Computed values

compound & symmetry & system & theory & result \\
\hline
GeAsP & #4 & at a temperature of 300 K & r2SCAN+rVV10 & κ$_{ph}$ ∥ a 20 W m⁻¹ K⁻¹; lattice thermal conductivity along [010] 20 W m⁻¹ K⁻¹; c-axis lattice thermal conductivity 4.2 W m⁻¹ K⁻¹ \\
O1-CoO2 & P-3m1 & - & r2SCAN+U+rVV10 & upper limit of the phonon spectrum 722 1/cm; ω$_{LO}$,max at Γ 722 1/cm; average phonon wavenumber 456 1/cm; T$_{D}$ derived from the average phonon frequency 874 K; max. phononic bandgap width 0 1/cm; zero-point energy 84.8 meV/atom \\